Relaxed structures from a DFT study of the reaction O-H* + Si2Cl6 → O-Si(SiCl3)Cl2* + HCl (first ligand exchange; SiCl3 = trichlorosilyl) on GaAs(110), with one OH on each top Ga and one H on each top As

They can include metastable forms and reference structures, such as a clean host or a free molecule. Learned potentials proposed many of the starting structures, and made any amorphous part.

A slab (As30Cl6Ga30H24O12Si2), relaxed in r2SCAN+rVV10 with the first 42 atoms held:
104
Lattice="11.9803 0 0 0 11.2952 0 0 0 30" pbc="T T F"
H 0.693 4.458 6.005
H 4.683 4.457 6.003
H 8.671 4.458 6
H 0.688 10.106 6.002
H 4.677 10.106 6
H 8.676 10.107 6.001
O 3.862 4.509 6.504
O 7.853 4.507 6.505
O 11.853 4.505 6.507
O 3.858 10.156 6.505
O 7.857 10.155 6.505
O 11.848 10.156 6.504
H 2.028 2.266 6.864
H 6.022 2.264 6.863
H 10.014 2.266 6.864
H 2.027 7.912 6.863
H 6.022 7.912 6.863
H 10.016 7.911 6.863
Ga 0.007 5.607 7.942
Ga 4 5.609 7.94
Ga 7.993 5.608 7.941
Ga 0.006 11.257 7.94
Ga 3.999 11.257 7.94
Ga 7.994 11.256 7.94
As 2.003 1.36 8.065
As 5.997 1.359 8.065
As 9.991 1.36 8.066
As 2.004 7.007 8.065
As 5.997 7.007 8.065
As 9.991 7.006 8.065
Ga 1.995 2.848 10.015
Ga 5.989 2.847 10.014
Ga 9.982 2.848 10.015
As 0 4.254 9.992
As 3.993 4.253 9.988
As 7.986 4.253 9.988
Ga 1.995 8.495 10.015
Ga 5.989 8.495 10.014
Ga 9.983 8.493 10.014
As -0.001 9.901 9.988
As 3.993 9.901 9.988
As 7.987 9.9 9.988
Ga -0.001 0.001 11.985
Ga 7.986 0.005 11.976
As 1.998 1.407 11.997
As 5.985 1.414 11.985
As 9.985 1.413 11.994
Ga 0.006 5.639 12.006
Ga 3.975 5.664 11.983
Ga 7.996 5.669 11.978
As 1.99 7.081 11.997
As 5.986 7.067 12.004
As 9.994 7.07 12
Ga 3.993 11.286 12.012
Ga 5.971 2.928 13.895
Ga 1.998 2.79 14.011
Ga 9.989 2.841 13.975
As 0.013 4.231 14.006
As 3.951 4.266 13.973
As 8.003 4.258 13.957
Ga 1.988 8.504 13.987
Ga 5.978 8.457 14.022
Ga 10.005 8.474 14.006
As 4.006 9.897 14.049
As 7.986 9.876 13.963
As 11.975 9.911 13.989
Ga 7.959 0.149 15.812
As 5.972 1.513 15.858
As 1.994 7.02 15.919
As 9.991 6.973 15.949
As 2.031 1.298 15.988
As 10.032 1.372 15.959
Ga 8.005 5.543 16.029
Ga 3.967 5.576 16.043
As 5.994 6.934 15.959
Ga 0.027 5.586 16.058
Ga 0.021 11.183 16.083
Ga 4.091 11.261 16.105
H 9.918 2.298 17.138
H 6.099 2.395 17.068
H 1.982 7.914 17.128
H 10.018 7.884 17.146
H 2.049 2.228 17.165
H 6.003 7.772 17.21
O 7.491 10.134 17.203
O 3.766 4.33 17.346
O 7.99 4.254 17.304
O 11.717 9.929 17.346
H 6.488 10.076 17.305
O 0.005 4.426 17.444
O 4.808 10.167 17.445
H 0.833 4.434 17.937
H 0.369 10.008 18.074
H 7.803 10.149 18.125
H 4.178 4.556 18.186
H 8.255 4.557 18.178
Cl 2.372 10.97 18.854
Si 4.386 9.943 19.025
Cl 3.403 8.153 19.48
Cl 6.358 8.892 19.586
Cl 7.057 0.979 19.743
Si 5.181 0.384 20.42
Cl 4.107 2.135 20.371
Cl 5.342 11.102 22.364

A slab (As30Cl6Ga30H24O12Si2), relaxed in r2SCAN+rVV10 with the first 42 atoms held:
104
Lattice="11.9803 0 0 0 11.2952 0 0 0 30" pbc="T T F"
H 0.693 4.458 6.005
H 4.683 4.457 6.003
H 8.671 4.458 6
H 0.688 10.106 6.002
H 4.677 10.106 6
H 8.676 10.107 6.001
O 3.862 4.509 6.504
O 7.853 4.507 6.505
O 11.853 4.505 6.507
O 3.858 10.156 6.505
O 7.857 10.155 6.505
O 11.848 10.156 6.504
H 2.028 2.266 6.864
H 6.022 2.264 6.863
H 10.014 2.266 6.864
H 2.027 7.912 6.863
H 6.022 7.912 6.863
H 10.016 7.911 6.863
Ga 0.007 5.607 7.942
Ga 4 5.609 7.94
Ga 7.993 5.608 7.941
Ga 0.006 11.257 7.94
Ga 3.999 11.257 7.94
Ga 7.994 11.256 7.94
As 2.003 1.36 8.065
As 5.997 1.359 8.065
As 9.991 1.36 8.066
As 2.004 7.007 8.065
As 5.997 7.007 8.065
As 9.991 7.006 8.065
Ga 1.995 2.848 10.015
Ga 5.989 2.847 10.014
Ga 9.982 2.848 10.015
As 0 4.254 9.992
As 3.993 4.253 9.988
As 7.986 4.253 9.988
Ga 1.995 8.495 10.015
Ga 5.989 8.495 10.014
Ga 9.983 8.493 10.014
As -0.001 9.901 9.988
As 3.993 9.901 9.988
As 7.987 9.9 9.988
Ga 0.002 0.011 11.97
As 2.004 1.413 11.985
As 5.987 1.404 11.989
As 9.981 1.41 11.994
Ga 7.982 5.639 12.003
Ga 4.006 5.67 11.975
Ga 11.968 5.665 11.987
As 1.998 7.07 12.004
As 5.995 7.081 12.002
As 9.972 7.07 11.993
Ga 3.994 11.277 12.028
Ga 7.983 11.294 11.985
Ga 2.012 2.928 13.893
Ga 5.992 2.812 13.978
Ga 9.985 2.815 13.993
As 7.99 4.227 14.002
As 4.03 4.266 13.956
As 11.956 4.257 13.975
Ga 1.983 8.463 14.02
Ga 6 8.471 14.02
Ga 9.973 8.509 13.969
As 0.004 9.9 13.951
As 7.977 9.906 13.987
As 3.981 9.882 14.085
Ga 0.046 0.039 15.914
As 1.975 1.519 15.856
As 2.012 6.934 15.947
As 6.025 6.956 15.95
As 10.008 7.032 15.909
As 5.975 1.342 15.959
As 9.964 1.322 15.967
Ga 4.026 5.547 16.035
Ga 11.971 5.577 16.035
Ga 3.896 0.053 16.077
Ga 8.049 5.584 16.05
Ga 7.958 11.188 16.071
H 5.973 2.292 17.122
H 1.952 2.406 17.068
H 6.036 7.864 17.149
H 9.97 7.93 17.115
H 10.044 2.241 17.155
H 1.983 7.775 17.195
O 0.627 10.085 17.153
O 3.968 4.265 17.313
O 8.079 4.429 17.441
O 11.742 4.385 17.389
O 8.09 9.925 17.351
H 2.081 10.119 17.387
O 3.127 10.225 17.544
H 8.921 4.462 17.91
H 0.262 10.082 18.046
H 7.48 10.084 18.084
H 0.305 4.567 18.162
H 4.267 4.556 18.181
Cl 5.44 11.16 18.829
Si 3.583 9.945 19.17
Cl 4.741 8.259 19.554
Cl 1.719 8.767 19.58
Cl 1.023 0.992 19.799
Si 2.731 0.235 20.7
Cl 3.891 1.869 21.095
Cl 2.23 10.704 22.49

A slab (As30Cl6Ga30H24O12Si2), relaxed in r2SCAN+rVV10 with the first 42 atoms held:
104
Lattice="11.9803 0 0 0 11.2952 0 0 0 30" pbc="T T F"
H 0.693 4.458 6.005
H 4.683 4.457 6.003
H 8.671 4.458 6
H 0.688 10.106 6.002
H 4.677 10.106 6
H 8.676 10.107 6.001
O 3.862 4.509 6.504
O 7.853 4.507 6.505
O 11.853 4.505 6.507
O 3.858 10.156 6.505
O 7.857 10.155 6.505
O 11.848 10.156 6.504
H 2.028 2.266 6.864
H 6.022 2.264 6.863
H 10.014 2.266 6.864
H 2.027 7.912 6.863
H 6.022 7.912 6.863
H 10.016 7.911 6.863
Ga 0.007 5.607 7.942
Ga 4 5.609 7.94
Ga 7.993 5.608 7.941
Ga 0.006 11.257 7.94
Ga 3.999 11.257 7.94
Ga 7.994 11.256 7.94
As 2.003 1.36 8.065
As 5.997 1.359 8.065
As 9.991 1.36 8.066
As 2.004 7.007 8.065
As 5.997 7.007 8.065
As 9.991 7.006 8.065
Ga 1.995 2.848 10.015
Ga 5.989 2.847 10.014
Ga 9.982 2.848 10.015
As 0 4.254 9.992
As 3.993 4.253 9.988
As 7.986 4.253 9.988
Ga 1.995 8.495 10.015
Ga 5.989 8.495 10.014
Ga 9.983 8.493 10.014
As -0.001 9.901 9.988
As 3.993 9.901 9.988
As 7.987 9.9 9.988
Ga 7.99 0.002 11.977
Ga 11.978 0.001 11.983
As 1.999 1.405 11.995
As 5.987 1.412 11.984
As 9.985 1.412 11.991
Ga 0.004 5.64 12.005
Ga 3.977 5.666 11.982
Ga 7.994 5.667 11.979
As 1.991 7.081 11.995
As 5.986 7.069 12.003
As 9.993 7.069 11.998
Ga 3.996 11.285 12.023
Ga 5.963 2.921 13.895
Ga 1.992 2.804 13.996
Ga 9.982 2.827 13.981
As 0 4.229 14.003
As 8 4.249 13.956
As 3.949 4.268 13.974
Ga 1.988 8.507 13.982
Ga 6.002 8.461 14.019
Ga 9.998 8.476 14
As 7.994 9.889 13.965
As 11.975 9.908 13.982
As 4.016 9.892 14.076
Ga 7.961 0.072 15.898
As 6.007 1.516 15.861
As 6.002 6.928 15.944
As 1.987 7.019 15.904
As 9.987 6.975 15.945
As 2.026 1.306 15.966
As 10.017 1.357 15.957
Ga 8.007 5.536 16.024
Ga 3.966 5.583 16.039
Ga 4.111 0.009 16.107
Ga 0.019 5.587 16.052
Ga 0.011 11.188 16.067
H 2.04 2.232 17.148
H 9.951 2.284 17.139
H 6.081 2.414 17.063
H 1.96 7.923 17.106
H 10.005 7.885 17.142
H 6.044 7.764 17.192
O 7.407 10.129 17.17
O 7.996 4.261 17.313
O 11.728 9.939 17.341
O 3.757 4.363 17.368
H 6.034 10.121 17.38
O 0.027 4.441 17.451
O 4.95 10.173 17.525
H 0.883 4.429 17.894
H 0.392 10.006 18.058
H 7.797 10.108 18.052
H 4.146 4.63 18.207
H 8.282 4.574 18.177
Cl 2.515 10.865 18.7
Si 4.47 9.801 19.116
Cl 3.432 8.023 19.441
Cl 6.4 8.766 19.582
Cl 6.768 1.039 19.888
Si 5.107 0.12 20.714
Cl 3.782 1.629 21.092
Cl 5.606 10.592 22.506

A slab (As30Cl6Ga30H24O12Si2), relaxed in r2SCAN+rVV10 with the first 42 atoms held:
104
Lattice="11.9803 0 0 0 11.2952 0 0 0 30" pbc="T T F"
H 0.693 4.458 6.005
H 4.682 4.457 6.003
H 8.671 4.458 6
H 0.688 10.106 6.002
H 4.677 10.106 6
H 8.676 10.107 6.001
O 3.862 4.509 6.504
O 7.853 4.507 6.505
O 11.853 4.505 6.507
O 3.858 10.156 6.504
O 7.857 10.155 6.505
O 11.848 10.156 6.504
H 2.028 2.266 6.864
H 6.022 2.264 6.863
H 10.014 2.266 6.864
H 2.027 7.912 6.863
H 6.022 7.912 6.863
H 10.016 7.911 6.863
Ga 0.007 5.608 7.942
Ga 4 5.609 7.94
Ga 7.993 5.608 7.94
Ga 0.006 11.257 7.94
Ga 3.999 11.257 7.94
Ga 7.994 11.256 7.94
As 2.003 1.36 8.065
As 5.998 1.359 8.064
As 9.991 1.36 8.066
As 2.004 7.007 8.065
As 5.997 7.007 8.065
As 9.991 7.006 8.065
Ga 1.995 2.848 10.015
Ga 5.989 2.847 10.014
Ga 9.982 2.848 10.015
As 0 4.254 9.992
As 3.993 4.253 9.988
As 7.986 4.253 9.988
Ga 1.995 8.494 10.015
Ga 5.989 8.495 10.014
Ga 9.983 8.494 10.014
As -0.001 9.901 9.988
As 3.993 9.901 9.988
As 7.987 9.9 9.988
Ga 7.985 0.003 11.988
Ga 11.975 0.005 11.987
As 1.998 1.41 11.99
As 5.988 1.416 11.984
As 9.981 1.417 11.997
Ga 0.001 5.64 12.006
Ga 3.986 5.654 11.988
Ga 7.992 5.657 11.988
As 1.994 7.068 11.993
As 5.986 7.064 11.995
As 9.99 7.063 11.993
Ga 3.995 11.29 12.005
Ga 5.992 2.883 13.931
Ga 2.004 2.825 13.976
Ga 9.982 2.829 13.992
As 0.003 4.235 14.014
As 3.982 4.259 13.989
As 8.001 4.259 13.987
Ga 2 8.503 13.968
Ga 5.977 8.487 13.982
Ga 9.981 8.483 13.979
As 3.996 9.918 14.037
As 7.98 9.887 13.98
As 11.975 9.894 13.981
As 2.006 1.343 15.943
As 9.988 1.322 15.945
As 6.008 1.43 15.874
As 1.998 7.02 15.907
As 5.993 6.979 15.922
As 9.99 7.006 15.936
Ga 3.977 5.607 16.044
Ga 8 5.597 16.043
Ga 0.015 11.208 16.037
Ga 7.954 11.253 15.999
Ga 4.04 0.002 16.098
Ga 0.012 5.612 16.052
H 9.993 2.234 17.143
H 1.996 2.303 17.1
H 6.072 2.353 17.06
H 1.997 7.943 17.092
H 6.024 7.873 17.131
H 10.002 7.926 17.126
O 7.666 10.023 17.314
O 11.961 9.96 17.35
O 3.781 4.514 17.482
O 7.884 4.477 17.469
O 11.912 4.515 17.496
H 5.143 9.958 17.618
O 4.218 10.245 17.582
H 4.594 4.418 17.99
H 0.769 4.494 17.973
H 8.685 4.486 18.002
H 0.392 10.258 18.167
H 7.921 10.319 18.193
Cl 2.055 0.591 19.527
Cl 5.965 0.835 19.743
Cl 2.283 8.554 19.773
Cl 6.093 8.793 19.962
Si 2.881 10.329 20.558
Si 5.223 10.486 20.693
Cl 2.147 10.434 22.459
Cl 5.741 10.638 22.658

A slab (As30Cl5Ga30H23O12Si2), relaxed in r2SCAN+rVV10 with the first 42 atoms held:
102
Lattice="11.9803 0 0 0 11.2952 0 0 0 30" pbc="T T F"
H 0.693 4.458 6.005
H 4.683 4.457 6.003
H 8.671 4.458 6
H 0.688 10.106 6.002
H 4.677 10.106 6
H 8.676 10.107 6.001
O 3.862 4.509 6.504
O 7.853 4.507 6.505
O 11.853 4.505 6.507
O 3.858 10.156 6.505
O 7.857 10.155 6.505
O 11.848 10.156 6.504
H 2.028 2.266 6.864
H 6.022 2.264 6.863
H 10.014 2.266 6.864
H 2.027 7.912 6.863
H 6.022 7.912 6.863
H 10.016 7.911 6.863
Ga 0.007 5.607 7.942
Ga 4 5.609 7.94
Ga 7.993 5.608 7.941
Ga 0.006 11.257 7.94
Ga 3.999 11.257 7.94
Ga 7.994 11.256 7.94
As 2.003 1.36 8.065
As 5.997 1.359 8.065
As 9.991 1.36 8.066
As 2.004 7.007 8.065
As 5.997 7.007 8.065
As 9.991 7.006 8.065
Ga 1.995 2.848 10.015
Ga 5.989 2.847 10.014
Ga 9.982 2.848 10.015
As 0 4.254 9.992
As 3.993 4.253 9.988
As 7.986 4.253 9.988
Ga 1.995 8.495 10.015
Ga 5.989 8.495 10.014
Ga 9.983 8.493 10.014
As -0.001 9.901 9.988
As 3.993 9.901 9.988
As 7.987 9.9 9.988
Ga 3.994 0.002 11.995
Ga 7.986 0.002 11.992
Ga 11.977 0.007 11.986
As 1.996 1.417 11.998
As 5.991 1.417 11.99
As 9.981 1.419 11.999
Ga 7.992 5.649 11.991
Ga 11.977 5.645 12
Ga 3.99 5.654 11.987
As 1.993 7.064 11.991
As 5.991 7.06 11.991
As 9.985 7.065 11.992
Ga 9.984 2.832 13.996
Ga 1.991 2.856 13.974
Ga 5.996 2.869 13.951
As 3.989 4.258 13.985
As 7.998 4.259 13.996
As 11.972 4.256 14.012
Ga 1.982 8.484 13.975
Ga 5.999 8.464 13.989
Ga 9.979 8.492 13.974
As 3.998 9.875 13.994
As 7.981 9.893 13.992
As 11.977 9.898 13.98
As 9.996 1.329 15.946
As 1.996 1.363 15.925
As 6.021 1.402 15.9
As 2 7.009 15.923
As 5.998 6.976 15.941
As 9.987 7.034 15.934
Ga 4.025 0.018 15.957
Ga 3.991 5.585 16.043
Ga 0.019 11.21 16.039
Ga 7.979 11.23 16.037
Ga 8.018 5.6 16.057
Ga 11.973 5.629 16.056
H 10.011 2.246 17.139
H 2.062 2.263 17.128
H 5.979 2.325 17.084
H 1.97 7.943 17.101
H 6.023 7.92 17.11
H 9.985 7.961 17.119
O 0.068 9.958 17.345
O 7.876 9.983 17.346
O 3.857 4.345 17.367
O 4.078 10.205 17.445
O 7.993 4.451 17.458
O 11.826 4.533 17.496
H 0.685 4.42 17.953
H 8.809 4.493 17.97
H 4.385 4.566 18.141
H 0.472 10.276 18.16
H 7.745 10.352 18.225
Si 4.137 10.432 19.011
Cl 5.56 0.521 19.576
Cl 3.518 6.921 19.58
Cl 2.336 11.134 19.747
Cl 6.628 8.007 19.947
Si 4.665 8.5 20.207
Cl 4.322 8.808 22.189

A slab (As30Cl5Ga30H23O12Si2), relaxed in r2SCAN+rVV10 with the first 42 atoms held:
102
Lattice="11.9803 0 0 0 11.2952 0 0 0 30" pbc="T T F"
H 0.693 4.458 6.005
H 4.683 4.457 6.003
H 8.671 4.458 6
H 0.688 10.106 6.002
H 4.677 10.106 6
H 8.676 10.107 6.001
O 3.862 4.509 6.504
O 7.853 4.507 6.505
O 11.853 4.505 6.507
O 3.858 10.156 6.505
O 7.857 10.155 6.505
O 11.848 10.156 6.504
H 2.028 2.266 6.864
H 6.022 2.264 6.863
H 10.014 2.266 6.864
H 2.027 7.912 6.863
H 6.022 7.912 6.863
H 10.016 7.911 6.863
Ga 0.007 5.607 7.942
Ga 4 5.609 7.94
Ga 7.993 5.608 7.941
Ga 0.006 11.257 7.94
Ga 3.999 11.257 7.94
Ga 7.994 11.256 7.94
As 2.003 1.36 8.065
As 5.997 1.359 8.065
As 9.991 1.36 8.066
As 2.004 7.007 8.065
As 5.997 7.007 8.065
As 9.991 7.006 8.065
Ga 1.995 2.848 10.015
Ga 5.989 2.847 10.014
Ga 9.982 2.848 10.015
As 0 4.254 9.992
As 3.993 4.253 9.988
As 7.986 4.253 9.988
Ga 1.995 8.495 10.015
Ga 5.989 8.495 10.014
Ga 9.983 8.493 10.014
As -0.001 9.901 9.988
As 3.993 9.901 9.988
As 7.987 9.9 9.988
Ga 3.996 0.006 11.991
Ga 11.974 0.004 11.989
As 1.995 1.414 11.999
As 5.994 1.414 11.989
As 9.98 1.418 11.993
Ga 3.99 5.647 11.993
Ga 0.002 5.651 11.996
Ga 7.986 5.657 11.986
As 1.997 7.067 11.991
As 5.987 7.064 11.993
As 9.985 7.066 11.997
Ga 7.987 11.288 11.998
Ga 1.989 2.835 13.988
Ga 5.996 2.847 13.965
Ga 9.983 2.862 13.962
As 3.989 4.242 13.992
As 0.004 4.258 14.001
As 7.984 4.259 13.982
Ga 1.984 8.503 13.965
Ga 6.001 8.473 13.987
Ga 9.978 8.485 13.989
As 4.002 9.883 13.988
As 7.986 9.9 14.011
As 11.97 9.903 13.992
As 1.993 1.335 15.949
As 6.028 1.379 15.92
As 9.999 1.397 15.913
As 2.008 7.025 15.905
As 5.998 6.98 15.937
As 9.994 6.993 15.942
Ga 3.988 5.588 16.037
Ga 8.005 5.579 16.042
Ga 11.955 11.24 16.045
Ga 4.031 11.293 15.971
Ga 0.024 5.611 16.054
Ga 8.025 11.267 16.06
H 2.054 2.239 17.15
H 5.99 2.304 17.102
H 10.012 2.305 17.111
H 1.995 7.936 17.103
H 6.019 7.914 17.116
H 10.007 7.905 17.138
O 3.792 4.35 17.356
O 7.938 4.362 17.386
O 11.727 10.061 17.406
O 4.092 10.159 17.436
O 0.014 4.514 17.495
O 8 10.136 17.472
H 0.897 4.438 17.875
H 8.852 10.121 17.923
H 4.316 4.545 18.139
H 8.487 4.597 18.14
H 0.379 10.183 18.123
Si 4.099 10.369 19.01
Cl 5.288 0.626 19.624
Cl 3.638 6.87 19.573
Cl 2.19 10.792 19.704
Cl 6.73 8.013 19.911
Si 4.765 8.471 20.192
Cl 4.437 8.762 22.179

A slab (As30Cl5Ga30H23O12Si2), relaxed in r2SCAN+rVV10 with the first 42 atoms held:
102
Lattice="11.9803 0 0 0 11.2952 0 0 0 30" pbc="T T F"
H 0.693 4.458 6.005
H 4.683 4.457 6.003
H 8.671 4.458 6
H 0.688 10.106 6.002
H 4.677 10.106 6
H 8.676 10.107 6.001
O 3.862 4.509 6.504
O 7.853 4.507 6.505
O 11.853 4.505 6.507
O 3.858 10.156 6.505
O 7.857 10.155 6.505
O 11.848 10.156 6.504
H 2.028 2.266 6.864
H 6.022 2.264 6.863
H 10.014 2.266 6.864
H 2.027 7.912 6.863
H 6.022 7.912 6.863
H 10.016 7.911 6.863
Ga 0.007 5.607 7.942
Ga 4 5.609 7.94
Ga 7.993 5.608 7.941
Ga 0.006 11.257 7.94
Ga 3.999 11.257 7.94
Ga 7.994 11.256 7.94
As 2.003 1.36 8.065
As 5.997 1.359 8.065
As 9.991 1.36 8.066
As 2.004 7.007 8.065
As 5.997 7.007 8.065
As 9.991 7.006 8.065
Ga 1.995 2.848 10.015
Ga 5.989 2.847 10.014
Ga 9.982 2.848 10.015
As 0 4.254 9.992
As 3.993 4.253 9.988
As 7.986 4.253 9.988
Ga 1.995 8.495 10.015
Ga 5.989 8.495 10.014
Ga 9.983 8.493 10.014
As -0.001 9.901 9.988
As 3.993 9.901 9.988
As 7.987 9.9 9.988
Ga -0.001 0.006 11.99
Ga 3.988 0.007 11.992
Ga 7.99 0.013 11.983
As 1.994 1.423 12
As 5.989 1.42 11.993
As 9.985 1.424 12.001
Ga 3.992 5.649 11.991
Ga 7.993 5.642 11.999
Ga 11.977 5.64 12.002
As 1.994 7.058 11.989
As 5.992 7.055 11.981
As 9.985 7.061 11.991
Ga 6 8.489 13.948
Ga 9.982 2.832 14.004
Ga 1.993 2.854 13.984
Ga 5.999 2.862 13.965
As 3.994 4.256 13.997
As 7.996 4.263 14.017
As 11.972 4.252 14.015
Ga 1.983 8.463 13.983
Ga 9.984 8.494 13.967
As 0.003 9.893 13.984
As 3.985 9.874 13.983
As 7.988 9.899 13.972
As 9.984 1.318 15.947
As 1.99 1.366 15.938
As 6.009 1.372 15.906
As 1.982 6.982 15.937
As 5.98 7.033 15.898
As 9.974 7.046 15.932
Ga 4.001 5.601 16.041
Ga 0.017 11.209 16.043
Ga 7.976 11.206 16.031
Ga 4.005 11.29 15.961
Ga 11.941 5.612 16.066
Ga 7.982 5.651 16.058
H 9.967 2.23 17.145
H 2.028 2.276 17.136
H 5.934 2.28 17.103
H 1.953 7.935 17.098
H 6.014 7.992 17.053
H 9.977 7.978 17.112
O 7.884 9.947 17.331
O 0.072 9.953 17.346
O 4.183 4.38 17.376
O 4.05 10.149 17.426
O 11.952 4.487 17.486
O 8.112 4.585 17.521
H 7.253 4.441 17.932
H 11.121 4.524 17.972
H 3.849 4.699 18.22
H 0.443 10.279 18.172
H 7.714 10.309 18.207
Si 4.107 10.325 18.999
Cl 5.633 0.283 19.606
Cl 3.061 6.921 19.677
Cl 2.363 11.147 19.743
Cl 6.314 7.575 19.84
Si 4.453 8.34 20.185
Cl 4.27 8.728 22.175

A slab (As30Cl5Ga30H23O12Si2), relaxed in r2SCAN+rVV10 with the first 42 atoms held:
102
Lattice="11.9803 0 0 0 11.2952 0 0 0 30" pbc="T T F"
H 0.693 4.458 6.005
H 4.682 4.457 6.003
H 8.671 4.458 6
H 0.688 10.106 6.002
H 4.677 10.106 6
H 8.676 10.107 6.001
O 3.862 4.509 6.504
O 7.853 4.507 6.505
O 11.853 4.505 6.507
O 3.858 10.156 6.504
O 7.857 10.155 6.505
O 11.848 10.156 6.504
H 2.028 2.266 6.864
H 6.022 2.264 6.863
H 10.014 2.266 6.864
H 2.027 7.912 6.863
H 6.022 7.912 6.863
H 10.016 7.911 6.863
Ga 0.007 5.608 7.942
Ga 4 5.609 7.94
Ga 7.993 5.608 7.94
Ga 0.006 11.257 7.94
Ga 3.999 11.257 7.94
Ga 7.994 11.256 7.94
As 2.003 1.36 8.065
As 5.998 1.359 8.064
As 9.991 1.36 8.066
As 2.004 7.007 8.065
As 5.997 7.007 8.065
As 9.991 7.006 8.065
Ga 1.995 2.848 10.015
Ga 5.989 2.847 10.014
Ga 9.982 2.848 10.015
As 0 4.254 9.992
As 3.993 4.253 9.988
As 7.986 4.253 9.988
Ga 1.995 8.494 10.015
Ga 5.989 8.495 10.014
Ga 9.983 8.494 10.014
As -0.001 9.901 9.988
As 3.993 9.901 9.988
As 7.987 9.9 9.988
Ga 3.995 0.001 11.995
Ga 7.983 -0.001 11.993
Ga 11.977 0.007 11.988
As 1.997 1.415 11.998
As 5.99 1.417 11.991
As 9.98 1.418 11.994
Ga 3.99 5.648 11.993
Ga 0.001 5.65 11.997
Ga 7.987 5.653 11.989
As 1.997 7.065 11.993
As 5.988 7.062 11.992
As 9.984 7.066 11.994
Ga 1.991 2.839 13.985
Ga 5.999 2.852 13.965
Ga 9.98 2.858 13.967
As 3.99 4.245 13.992
As 0.002 4.255 14.001
As 7.988 4.266 13.994
Ga 1.983 8.487 13.977
Ga 6.003 8.469 13.988
Ga 9.976 8.501 13.971
As 3.999 9.875 13.994
As 7.98 9.906 14.002
As 11.976 9.903 13.987
As 1.996 1.341 15.944
As 6.028 1.383 15.918
As 10 1.38 15.915
As 2.002 7.004 15.924
As 5.999 6.98 15.941
As 9.99 7.024 15.92
Ga 4.032 0 15.971
Ga 3.995 5.579 16.043
Ga 11.975 5.618 16.047
Ga 11.967 11.232 16.041
Ga 8.015 5.6 16.058
Ga 8.017 11.259 16.057
H 2.058 2.247 17.144
H 5.986 2.306 17.102
H 10.021 2.285 17.116
H 1.983 7.926 17.112
H 6.018 7.916 17.119
H 10.018 7.931 17.119
O 3.861 4.329 17.354
O 11.779 10.042 17.397
O 4.08 10.169 17.442
O 7.989 4.453 17.459
O 11.819 4.525 17.487
O 7.96 10.112 17.455
H 0.672 4.416 17.956
H 8.798 4.503 17.979
H 8.78 10.12 17.96
H 0.406 10.203 18.128
H 4.335 4.57 18.156
Si 4.093 10.39 19.014
Cl 5.314 0.626 19.617
Cl 3.584 6.893 19.579
Cl 2.194 10.861 19.707
Cl 6.686 8.004 19.923
Si 4.728 8.484 20.201
Cl 4.395 8.78 22.186

A slab (As30Cl5Ga30H23O12Si2), relaxed in r2SCAN+rVV10 with the first 42 atoms held:
102
Lattice="11.9803 0 0 0 11.2952 0 0 0 30" pbc="T T F"
H 0.693 4.458 6.005
H 4.683 4.457 6.003
H 8.671 4.458 6
H 0.688 10.106 6.002
H 4.677 10.106 6
H 8.676 10.107 6.001
O 3.862 4.509 6.504
O 7.853 4.507 6.505
O 11.853 4.505 6.507
O 3.858 10.156 6.505
O 7.857 10.155 6.505
O 11.848 10.156 6.504
H 2.028 2.266 6.864
H 6.022 2.264 6.863
H 10.014 2.266 6.864
H 2.027 7.912 6.863
H 6.022 7.912 6.863
H 10.016 7.911 6.863
Ga 0.007 5.607 7.942
Ga 4 5.609 7.94
Ga 7.993 5.608 7.941
Ga 0.006 11.257 7.94
Ga 3.999 11.257 7.94
Ga 7.994 11.256 7.94
As 2.003 1.36 8.065
As 5.997 1.359 8.065
As 9.991 1.36 8.066
As 2.004 7.007 8.065
As 5.997 7.007 8.065
As 9.991 7.006 8.065
Ga 1.995 2.848 10.015
Ga 5.989 2.847 10.014
Ga 9.982 2.848 10.015
As 0 4.254 9.992
As 3.993 4.253 9.988
As 7.986 4.253 9.988
Ga 1.995 8.495 10.015
Ga 5.989 8.495 10.014
Ga 9.983 8.493 10.014
As -0.001 9.901 9.988
As 3.993 9.901 9.988
As 7.987 9.9 9.988
Ga 3.995 0.002 11.995
Ga 7.984 0.004 11.986
Ga 11.976 0.005 11.99
As 1.997 1.415 11.993
As 5.989 1.419 11.993
As 9.98 1.418 11.998
Ga 7.989 5.647 11.996
Ga 11.976 5.649 11.995
Ga 3.995 5.651 11.992
As 1.997 7.062 11.987
As 5.991 7.064 11.997
As 9.983 7.065 11.993
Ga 9.983 2.837 13.989
Ga 1.998 2.861 13.96
Ga 5.995 2.856 13.968
As 3.996 4.261 13.999
As 7.993 4.257 14.006
As 11.973 4.251 13.995
Ga 1.984 8.484 13.969
Ga 5.994 8.476 13.992
Ga 9.979 8.486 13.98
As 3.992 9.884 14
As 7.983 9.892 13.977
As 11.976 9.896 13.987
As 10.001 1.338 15.941
As 1.993 1.386 15.914
As 6.023 1.373 15.917
As 1.989 7.003 15.908
As 9.989 7.017 15.937
Ga 4.003 0.019 15.979
Ga 11.977 5.609 16.041
As 5.995 6.999 15.951
Ga 0.025 11.22 16.037
Ga 8.003 11.218 16.023
Ga 3.987 5.609 16.055
Ga 8.001 5.609 16.062
H 10.011 2.249 17.139
H 2.046 2.303 17.104
H 6.001 2.297 17.103
H 1.945 7.929 17.089
H 6.023 7.925 17.137
H 10.001 7.942 17.121
O 7.968 9.924 17.288
O 3.827 4.453 17.447
O 0.104 9.979 17.356
O 4.031 10.187 17.443
O 7.908 4.479 17.479
O 11.863 4.494 17.469
H 0.706 4.462 17.969
H 8.725 4.473 17.988
H 4.555 4.52 18.074
H 8.057 10.25 18.188
H 0.292 10.349 18.224
Si 3.733 10.17 18.998
Cl 2.373 0.327 19.553
Cl 2.98 8.357 19.598
Cl 6.674 0.857 19.728
Cl 6.851 8.886 20.281
Si 5.609 10.507 20.348
Cl 5.034 10.81 22.278
